Relaxed structures from a DFT study of Sc at the Σ5 (001) twist grain boundary in fcc Cu

They can include metastable forms and reference structures, such as a clean host or a free molecule. Learned potentials proposed many of the starting structures, and made any amorphous part.

A periodic cell (Cu149Sc), relaxed in r2SCAN with the first 20 atoms held:
150
Lattice="5.6536 5.6536 0 -5.6536 5.6536 0 -2.8221 -0.5261 27.4167" pbc="T T T"
Cu 0.778 2.521 0.184
Cu -0.217 4.824 0.183
Cu -3.695 6.005 0.18
Cu 1.959 6.004 0.18
Cu -1.391 6.999 0.187
Cu 4.263 6.999 0.187
Cu 0.778 8.175 0.184
Cu -0.217 10.479 0.183
Cu -1.39 2.632 25.441
Cu -3.695 3.625 25.447
Cu -5.87 4.803 25.442
Cu -0.216 4.804 25.442
Cu -4.876 7.107 25.445
Cu 0.778 7.106 25.445
Cu -1.39 8.286 25.441
Cu -3.695 9.279 25.447
Cu -2.543 0.307 25.665
Cu -2.543 5.96 25.665
Cu -5.37 3.142 27.379
Cu 0.284 3.142 27.379
Cu -0.874 3.102 1.914
Cu -4.215 4.214 1.911
Cu 1.438 4.214 1.913
Cu -1.989 5.328 1.911
Cu 3.664 5.328 1.911
Cu -3.101 7.639 1.915
Cu 2.553 7.638 1.917
Cu -0.874 8.756 1.915
Cu 0.283 0.829 1.977
Cu 0.284 6.482 1.976
Cu -1.422 1.38 3.712
Cu 0.847 2.521 3.708
Cu -2.544 3.642 3.721
Cu 3.109 3.642 3.721
Cu -0.283 4.765 3.711
Cu -3.667 5.902 3.71
Cu 1.987 5.901 3.713
Cu -1.421 7.034 3.71
Cu 0.849 8.173 3.708
Cu -0.284 10.418 3.709
Cu 0.281 0.799 5.486
Cu -0.846 3.059 5.496
Cu -4.243 4.192 5.494
Cu 1.413 4.192 5.501
Cu -1.977 5.323 5.497
Cu 3.676 5.32 5.499
Cu 0.284 6.455 5.484
Cu -3.114 7.587 5.495
Cu 2.542 7.584 5.498
Cu -0.846 8.715 5.496
Cu -1.416 1.342 7.277
Cu 0.843 2.479 7.28
Cu -2.542 3.614 7.271
Cu -0.282 4.749 7.278
Cu -3.68 5.871 7.268
Cu 1.979 5.87 7.281
Cu -1.413 7.007 7.267
Cu 0.848 8.136 7.279
Cu -2.538 9.267 7.284
Cu -0.283 10.396 7.288
Cu -0.868 3.034 9.047
Cu -3.102 7.543 9.038
Cu -4.222 4.17 9.057
Cu 1.413 4.157 9.056
Cu -1.984 5.308 9.058
Cu 3.671 5.286 9.089
Cu -5.375 6.424 9.063
Cu 0.274 6.431 9.054
Cu 2.546 7.552 9.052
Cu -0.836 8.676 9.076
Cu 0.836 2.442 10.806
Cu -5.916 4.71 10.829
Cu -0.315 4.707 10.801
Cu 1.967 5.833 10.848
Cu 0.911 8.089 10.848
Cu -1.456 1.337 10.87
Cu -2.577 3.603 10.867
Cu -3.634 5.91 10.866
Cu -1.389 6.984 10.9
Cu -2.554 9.171 10.853
Cu -0.925 3.003 12.6
Cu 1.24 4.02 12.594
Cu -4.278 4.333 12.641
Cu 0.333 6.266 12.63
Cu -5.333 6.505 12.606
Cu -1.954 5.247 12.657
Cu -0.565 8.543 12.683
Cu -3.213 2.021 12.869
Sc 3.644 5.13 12.854
Cu -2.985 7.647 12.863
Cu -0.31 4.831 14.601
Cu -5.787 4.881 14.703
Cu -1.428 2.534 14.834
Cu -3.555 3.727 14.806
Cu 1.998 3.801 14.834
Cu -2.579 6.052 14.802
Cu -4.768 7.236 14.781
Cu 0.786 7.245 14.769
Cu -1.485 8.315 14.831
Cu 2.979 6.125 15.008
Cu -0.866 6.588 16.545
Cu -0.804 0.909 16.574
Cu 0.265 3.199 16.572
Cu -1.937 4.338 16.565
Cu -4.211 5.451 16.577
Cu 1.315 5.454 16.588
Cu -3.127 7.723 16.61
Cu 0.274 8.871 16.574
Cu -1.968 10.001 16.573
Cu -3.144 2.12 16.667
Cu -2.556 0.358 18.347
Cu -1.407 2.617 18.367
Cu -3.679 3.776 18.383
Cu 1.966 3.759 18.358
Cu -5.934 4.884 18.368
Cu -0.298 4.88 18.381
Cu -2.535 6.016 18.369
Cu -4.806 7.14 18.368
Cu 0.817 7.146 18.369
Cu -1.42 8.282 18.356
Cu -0.855 0.912 20.141
Cu -3.119 2.041 20.135
Cu -1.98 4.302 20.149
Cu 1.408 5.435 20.142
Cu -3.113 7.701 20.139
Cu -1.984 9.961 20.136
Cu -5.378 3.176 20.155
Cu 0.281 3.171 20.156
Cu -4.242 5.441 20.152
Cu -0.854 6.571 20.153
Cu -2.549 0.333 21.913
Cu -1.426 2.591 21.926
Cu -3.67 3.724 21.926
Cu -5.941 4.864 21.926
Cu -0.285 4.862 21.929
Cu -2.547 5.987 21.919
Cu -4.808 7.112 21.928
Cu 0.846 7.11 21.927
Cu -1.426 8.251 21.927
Cu -3.668 9.38 21.924
Cu -3.102 1.989 23.717
Cu -5.371 3.145 23.654
Cu 0.283 3.146 23.655
Cu -1.991 4.301 23.72
Cu -4.217 5.416 23.719
Cu 1.438 5.415 23.719
Cu -6.529 6.527 23.716
Cu -0.874 6.528 23.717
Cu -3.102 7.643 23.716
Cu -1.991 9.956 23.72

A slab (Cu149Sc), relaxed in r2SCAN with the first 20 atoms held:
150
Lattice="5.6536 5.6536 0 -5.6536 5.6536 0 0 0 38.16" pbc="T T F"
Cu 0.785 1.468 17.111
Cu -1.386 2.646 17.111
Cu 1.963 3.638 17.111
Cu -0.207 4.817 17.111
Cu 0.785 7.121 17.111
Cu -1.386 8.3 17.111
Cu 1.963 9.292 17.111
Cu -0.207 10.47 17.111
Cu -2.538 5.969 17.332
Cu 3.116 5.969 17.332
Cu 0.289 3.142 19.046
Cu 0.289 8.796 19.046
Cu -3.035 4.294 19.266
Cu 2.619 4.294 19.266
Cu -0.863 5.473 19.266
Cu 4.791 5.473 19.266
Cu -4.213 6.466 19.266
Cu 1.441 6.465 19.266
Cu -2.042 7.644 19.266
Cu 3.612 7.644 19.266
Cu 0.854 1.446 6.491
Cu -1.407 2.577 6.491
Cu -3.668 3.708 6.491
Cu 1.985 3.708 6.491
Cu -0.277 4.838 6.491
Cu -2.538 5.969 6.491
Cu 3.115 5.969 6.491
Cu 0.854 7.1 6.491
Cu -1.408 8.23 6.491
Cu -0.277 10.492 6.491
Cu -0.842 0.881 8.222
Cu 0.289 3.142 8.222
Cu -1.972 4.273 8.222
Cu 3.681 4.273 8.222
Cu -4.234 5.403 8.222
Cu 1.419 5.404 8.222
Cu -0.842 6.535 8.222
Cu -3.104 7.666 8.222
Cu 2.55 7.666 8.222
Cu 0.289 8.796 8.221
Cu 0.853 1.447 10.015
Cu -1.407 2.578 10.015
Cu -3.669 3.707 10.015
Cu 1.984 3.707 10.015
Cu -0.276 4.838 10.015
Cu -2.538 5.969 10.013
Cu 3.116 5.969 10.013
Cu 0.853 7.101 10.015
Cu -1.407 8.232 10.015
Cu -0.276 10.491 10.015
Cu -0.842 0.882 11.798
Cu 0.289 3.142 11.808
Cu -1.971 4.273 11.798
Cu 3.682 4.273 11.798
Cu -4.234 5.402 11.798
Cu 1.42 5.402 11.798
Cu -0.842 6.536 11.798
Cu -3.105 7.665 11.798
Cu 2.549 7.665 11.798
Cu 0.289 8.796 11.808
Cu 0.854 1.438 13.584
Cu -1.415 2.577 13.584
Cu -3.661 3.708 13.584
Cu 1.993 3.708 13.584
Cu -0.277 4.846 13.584
Cu -2.538 5.969 13.573
Cu 3.116 5.969 13.574
Cu 0.854 7.092 13.584
Cu -1.415 8.23 13.583
Cu -0.277 10.5 13.584
Cu 0.289 3.142 15.318
Cu 0.289 8.796 15.318
Cu -0.867 0.871 15.381
Cu -1.982 4.298 15.382
Cu 3.671 4.298 15.381
Cu -4.209 5.413 15.382
Cu 1.445 5.413 15.382
Cu -0.867 6.525 15.381
Cu -3.094 7.64 15.381
Cu 2.56 7.64 15.382
Cu -0.267 1.471 21
Cu 1.96 2.587 21.001
Cu -1.383 3.698 21.001
Cu -4.809 4.813 21
Cu 0.844 4.813 21
Cu -0.267 7.125 21
Cu 1.96 8.24 21.001
Cu -1.383 9.352 21
Cu -2.538 5.969 21.064
Cu 3.116 5.969 21.064
Cu -1.972 2.018 22.803
Cu 0.289 3.142 22.813
Cu -3.104 4.265 22.803
Cu 2.55 4.265 22.803
Cu -0.834 5.403 22.803
Cu 4.82 5.402 22.803
Cu -4.242 6.535 22.802
Cu 1.411 6.535 22.802
Cu -1.972 7.673 22.803
Cu 0.288 8.795 22.813
Cu -0.278 1.447 24.594
Cu 1.983 2.574 24.594
Cu -1.407 3.708 24.593
Cu -4.797 4.838 24.595
Cu 0.854 4.838 24.594
Cu -2.539 5.968 24.584
Cu 3.114 5.971 24.584
Cu -0.277 7.097 24.595
Cu 1.986 8.228 24.593
Cu -1.407 9.362 24.596
Cu -1.972 2.014 26.384
Cu 0.285 3.143 26.386
Cu -3.098 4.271 26.384
Cu 2.547 4.273 26.375
Cu -0.845 5.4 26.384
Cu 4.81 5.408 26.375
Cu -4.233 6.533 26.383
Cu 1.42 6.533 26.384
Cu -1.974 7.66 26.375
Cu 0.292 8.796 26.377
Cu -0.279 1.45 28.175
Cu 1.985 2.584 28.164
Cu -1.408 3.707 28.199
Cu -4.8 4.83 28.164
Cu 0.849 4.836 28.175
Cu -2.536 5.963 28.176
Cu 3.123 5.968 28.165
Cu -0.285 7.099 28.164
Cu 1.99 8.232 28.175
Cu -1.408 9.361 28.151
Cu -4.235 6.534 29.919
Cu 1.419 6.534 29.918
Cu -1.952 2.018 30
Cu 0.282 3.162 30
Cu -3.097 4.251 30.001
Cu 2.573 4.29 29.958
Cu -0.862 5.394 30.001
Cu 4.831 5.379 29.958
Cu -1.992 7.687 29.958
Cu 0.265 8.776 29.957
Cu -0.157 1.33 31.701
Cu 1.931 2.672 31.735
Cu 0.969 4.958 31.7
Cu 3.212 6.022 31.735
Cu -2.658 6.082 31.7
Cu -0.373 7.046 31.734
Cu 1.869 8.109 31.7
Cu -1.408 9.36 31.716
Cu 0.907 10.394 31.735
Sc -1.408 3.706 32.133

A slab (Cu149Sc), relaxed in r2SCAN with the first 20 atoms held:
150
Lattice="5.6536 5.6536 0 -5.6536 5.6536 0 0 0 38.16" pbc="T T F"
Cu 0.785 1.468 17.111
Cu -1.386 2.646 17.111
Cu 1.963 3.638 17.111
Cu -0.207 4.817 17.111
Cu 0.785 7.121 17.111
Cu -1.386 8.3 17.111
Cu 1.963 9.292 17.111
Cu -0.207 10.47 17.111
Cu -2.538 5.969 17.332
Cu 3.116 5.969 17.332
Cu 0.289 3.142 19.046
Cu 0.289 8.796 19.046
Cu -3.035 4.294 19.266
Cu 2.619 4.294 19.266
Cu -0.863 5.473 19.266
Cu 4.791 5.473 19.266
Cu -4.213 6.466 19.266
Cu 1.441 6.465 19.266
Cu -2.042 7.644 19.266
Cu 3.612 7.644 19.266
Cu 0.854 1.446 6.488
Cu -1.408 2.577 6.488
Cu -3.669 3.708 6.488
Cu 1.985 3.708 6.489
Cu -0.277 4.838 6.488
Cu -2.538 5.969 6.488
Cu 3.115 5.969 6.489
Cu 0.854 7.099 6.488
Cu -1.407 8.23 6.488
Cu -0.277 10.492 6.489
Cu -0.842 0.881 8.22
Cu 0.289 3.142 8.219
Cu -1.972 4.272 8.22
Cu 3.681 4.272 8.22
Cu -4.234 5.403 8.22
Cu 1.419 5.403 8.22
Cu -0.842 6.534 8.22
Cu -3.104 7.665 8.22
Cu 2.55 7.665 8.22
Cu 0.289 8.796 8.22
Cu 0.853 1.447 10.013
Cu -1.407 2.578 10.013
Cu -3.669 3.706 10.013
Cu 1.984 3.706 10.013
Cu -0.276 4.837 10.014
Cu -2.538 5.969 10.011
Cu 3.116 5.969 10.012
Cu 0.853 7.1 10.013
Cu -1.407 8.231 10.013
Cu -0.276 10.491 10.013
Cu -0.842 0.882 11.797
Cu 0.288 3.142 11.807
Cu -1.971 4.273 11.797
Cu 3.682 4.273 11.796
Cu -4.234 5.402 11.797
Cu 1.419 5.402 11.797
Cu -0.842 6.536 11.797
Cu -3.105 7.664 11.797
Cu 2.549 7.665 11.797
Cu 0.289 8.796 11.807
Cu 0.855 1.438 13.584
Cu -1.416 2.576 13.583
Cu -3.661 3.708 13.582
Cu 1.993 3.708 13.583
Cu -0.277 4.846 13.583
Cu -2.538 5.969 13.573
Cu 3.116 5.969 13.573
Cu 0.855 7.091 13.583
Cu -1.416 8.23 13.582
Cu -0.277 10.5 13.582
Cu 0.289 3.142 15.318
Cu 0.289 8.796 15.317
Cu -0.867 0.871 15.381
Cu -1.983 4.298 15.381
Cu 3.671 4.298 15.381
Cu -4.209 5.413 15.38
Cu 1.445 5.413 15.381
Cu -0.867 6.525 15.38
Cu -3.093 7.64 15.381
Cu 2.559 7.64 15.381
Cu -0.267 1.472 20.997
Cu 1.96 2.585 21.001
Cu -1.384 3.698 21.002
Cu -4.808 4.814 21.001
Cu 0.844 4.814 21
Cu -0.267 7.125 20.997
Cu 1.96 8.241 21.002
Cu -1.382 9.352 21.001
Cu -2.537 5.968 21.065
Cu 3.116 5.97 21.064
Cu -1.972 2.022 22.805
Cu 0.286 3.14 22.81
Cu -3.104 4.266 22.808
Cu 2.549 4.265 22.801
Cu -0.836 5.403 22.805
Cu 4.823 5.405 22.799
Cu -4.242 6.534 22.805
Cu 1.409 6.538 22.799
Cu -1.969 7.671 22.8
Cu 0.291 8.797 22.815
Cu -0.278 1.447 24.593
Cu 1.99 2.575 24.585
Cu -1.41 3.712 24.604
Cu -4.795 4.836 24.604
Cu 0.854 4.833 24.585
Cu -2.541 5.967 24.594
Cu 3.11 5.97 24.575
Cu -0.278 7.1 24.593
Cu 1.988 8.232 24.604
Cu -1.406 9.369 24.585
Cu -1.968 2.005 26.384
Cu 0.309 3.142 26.367
Cu -3.102 4.274 26.417
Cu 2.551 4.274 26.389
Cu -0.835 5.412 26.383
Cu 4.79 5.406 26.366
Cu -4.24 6.54 26.384
Cu 1.42 6.515 26.365
Cu -1.974 7.684 26.365
Cu 0.281 8.79 26.385
Cu -0.277 1.446 28.183
Cu 1.966 2.591 28.195
Cu -1.357 3.701 28.153
Cu 0.869 4.858 28.195
Cu -2.53 6.019 28.154
Cu 3.135 5.955 28.197
Cu -0.277 7.1 28.184
Cu 1.977 8.182 28.154
Cu -1.422 9.343 28.196
Cu 0.803 10.501 28.153
Cu -1.908 1.943 30.024
Cu 0.245 3.206 30.017
Cu 2.549 4.273 30
Cu 4.855 5.341 30.017
Cu -0.773 5.472 30.025
Cu -4.3 6.605 30.025
Cu 1.481 6.577 30.017
Cu -2.035 7.624 30.018
Cu 0.22 8.729 30.024
Sc -3.104 4.275 30.06
Cu -0.277 1.447 31.776
Cu 1.937 2.62 31.758
Cu 0.896 4.885 31.758
Cu 3.162 5.927 31.757
Cu -0.277 7.1 31.775
Cu -1.45 9.315 31.758
Cu -1.341 3.723 31.884
Cu -2.554 6.037 31.883
Cu 2 8.164 31.882
Cu 0.786 10.478 31.883

A slab (Cu150Sc), relaxed in r2SCAN with the first 20 atoms held:
151
Lattice="5.6536 5.6536 0 -5.6536 5.6536 0 0 0 38.16" pbc="T T F"
Cu 0.785 1.468 17.111
Cu -1.386 2.646 17.111
Cu 1.963 3.638 17.111
Cu -0.207 4.817 17.111
Cu 0.785 7.121 17.111
Cu -1.386 8.3 17.111
Cu 1.963 9.292 17.111
Cu -0.207 10.47 17.111
Cu -2.538 5.969 17.332
Cu 3.116 5.969 17.332
Cu 0.289 3.142 19.046
Cu 0.289 8.796 19.046
Cu -3.035 4.294 19.266
Cu 2.619 4.294 19.266
Cu -0.863 5.473 19.266
Cu 4.791 5.473 19.266
Cu -4.213 6.466 19.266
Cu 1.441 6.465 19.266
Cu -2.042 7.644 19.266
Cu 3.612 7.644 19.266
Cu 0.855 1.446 6.49
Cu -1.407 2.577 6.49
Cu -3.669 3.708 6.49
Cu 1.985 3.708 6.49
Cu -0.277 4.838 6.49
Cu -2.538 5.969 6.49
Cu 3.115 5.969 6.49
Cu 0.854 7.1 6.49
Cu -1.408 8.23 6.49
Cu -0.277 10.492 6.49
Cu -0.842 0.881 8.221
Cu 0.289 3.142 8.22
Cu -1.972 4.273 8.221
Cu 3.681 4.273 8.221
Cu -4.235 5.404 8.221
Cu 1.419 5.403 8.221
Cu -0.842 6.535 8.221
Cu -3.104 7.666 8.221
Cu 2.55 7.666 8.221
Cu 0.289 8.796 8.221
Cu 0.853 1.447 10.015
Cu -1.407 2.578 10.014
Cu -3.669 3.707 10.014
Cu 1.984 3.707 10.014
Cu -0.276 4.837 10.014
Cu -2.538 5.969 10.012
Cu 3.115 5.969 10.013
Cu 0.853 7.101 10.014
Cu -1.407 8.232 10.014
Cu -0.276 10.491 10.015
Cu -0.842 0.882 11.797
Cu 0.289 3.143 11.809
Cu -1.971 4.274 11.798
Cu 3.682 4.273 11.798
Cu -4.234 5.402 11.798
Cu 1.419 5.402 11.797
Cu -0.842 6.536 11.797
Cu -3.105 7.665 11.798
Cu 2.549 7.665 11.798
Cu 0.289 8.796 11.808
Cu 0.855 1.438 13.583
Cu -1.415 2.577 13.583
Cu -3.661 3.708 13.583
Cu 1.993 3.708 13.584
Cu -0.277 4.847 13.584
Cu -2.538 5.969 13.574
Cu 3.115 5.969 13.573
Cu 0.854 7.091 13.584
Cu -1.415 8.23 13.584
Cu -0.277 10.5 13.583
Cu 0.289 3.142 15.318
Cu 0.289 8.796 15.318
Cu -0.867 0.871 15.381
Cu -1.983 4.298 15.381
Cu 3.671 4.298 15.381
Cu -4.209 5.413 15.381
Cu 1.445 5.413 15.382
Cu -0.867 6.525 15.382
Cu -3.094 7.64 15.381
Cu 2.56 7.64 15.38
Cu -0.267 1.472 21
Cu 1.96 2.586 21
Cu -1.383 3.699 21
Cu -4.809 4.813 21
Cu 0.844 4.813 21.001
Cu -0.268 7.123 21.003
Cu 1.959 8.24 20.998
Cu -1.383 9.35 21.002
Cu -2.537 5.969 21.065
Cu 3.115 5.968 21.065
Cu -1.972 2.02 22.802
Cu 0.289 3.14 22.814
Cu -3.105 4.264 22.803
Cu 2.549 4.263 22.803
Cu -0.834 5.401 22.807
Cu 4.82 5.403 22.801
Cu -4.243 6.535 22.801
Cu 1.412 6.535 22.801
Cu -1.973 7.672 22.805
Cu 0.29 8.796 22.813
Cu -0.277 1.443 24.596
Cu 1.985 2.573 24.599
Cu -1.406 3.707 24.596
Cu -4.801 4.839 24.593
Cu 0.859 4.838 24.593
Cu -2.541 5.969 24.583
Cu 3.117 5.967 24.583
Cu -0.278 7.1 24.591
Cu 1.983 8.226 24.595
Cu -1.407 9.362 24.593
Cu -1.975 2.007 26.377
Cu 0.29 3.146 26.38
Cu -3.107 4.271 26.369
Cu 2.557 4.27 26.383
Cu -0.842 5.41 26.375
Cu 4.809 5.399 26.386
Cu -4.234 6.533 26.386
Cu 1.42 6.531 26.378
Cu -1.968 7.662 26.383
Cu 0.285 8.793 26.382
Cu -0.288 1.449 28.163
Cu 1.992 2.579 28.172
Cu -1.423 3.713 28.153
Cu -4.803 4.827 28.166
Cu 0.859 4.835 28.165
Cu -2.534 5.964 28.161
Cu 3.116 5.964 28.169
Cu -0.263 7.1 28.184
Cu 1.982 8.236 28.167
Cu -1.403 9.352 28.193
Cu 0.267 3.143 29.931
Cu -0.827 5.382 29.946
Cu -4.247 6.517 29.913
Cu -2.007 2.039 29.953
Cu -3.116 4.304 29.99
Cu 2.578 4.259 30.005
Cu 4.793 5.39 29.979
Cu 1.46 6.518 29.956
Cu -1.95 7.66 29.977
Cu 0.285 8.815 30.014
Cu -0.355 1.504 31.664
Cu 1.872 2.452 31.669
Cu -1.418 3.745 31.71
Cu 0.923 4.723 31.732
Cu -2.445 6.037 31.737
Cu -0.139 6.94 31.697
Cu 1.926 8.328 31.749
Cu -4.722 4.996 31.808
Cu 3.043 6.076 31.808
Sc -1.419 9.25 32.147
Cu 4.876 5.742 33.455
